Computed values

We ran r2SCAN meta-GGA on the (001) surface of Ti2NbPt3 [Imma] (11.8 Å film) and found that its magnetic moment is 0.2 μB/atom.
When Fe2CaSi2 [Fmmm] is calculated with AM05+U, the magnetic moment is 0.3 μB/atom.